{"compound": "BiSb7S6Se6", "system": "sheet", "method": "rVV10", "average nearest-neighbour interatomic distance [angstrom]": 2.644, "height difference Δz between the highest and lowest atoms [angstrom]": 11.01, "lattice parameter along the a axis [angstrom]": 4.000, "unit cell dimension b [angstrom]": 11.35, "mean nearest-neighbour (NN) distance of bismuth for a coordination number of 3 [angstrom]": 2.870, "mean nearest-neighbour (NN) distance of antimony for a coordination number of 3 [angstrom]": 2.678}
{"compound": "(110) germanium(IV) selenide surface", "space_group": "I-42d", "system": "film 12.8 angstroms in thickness", "method": "DFT-PBE", "average nearest-neighbour interatomic distance [angstrom]": 2.346, "z_max − z_min of the slab's atomic positions [angstrom]": 12.94, "min. internuclear distance [angstrom]": 2.178}
{"compound": "(11-20) Al3CuTi surface", "space_group": "P3m1", "system": "film 6.2 angstroms in thickness", "method": "DFT-PBEsol", "average nearest-neighbour interatomic distance [angstrom]": 2.538, "z_max − z_min of the slab's atomic positions [angstrom]": 4.509, "min. internuclear distance [angstrom]": 2.371}
{"compound": "(110) half-Heusler PtTiGe surface", "system": "film 6.3 angstroms in thickness", "method": "DFT-PBEsol", "average nearest-neighbour interatomic distance [angstrom]": 2.509, "z_max − z_min of the slab's atomic positions [angstrom]": 4.298, "min. internuclear distance [angstrom]": 2.469}